low-cristobalite SiO₂ (101) facet terminated by single silanols at 4.9/nm², C atom (in a molecule with no bond to the surface; bonded to 3 H and C) of intact adsorbed BuPO3H2, adsorbate coverage of 0.61 per nm² by HSE06 ΔSCF on r²SCAN+rVV10 geometries (remark: not checked against measurements) -> core-level C 1s binding-energy shift (relative to C bonded to 3 H and C in gaseous BuPO3H2) -0.27 eV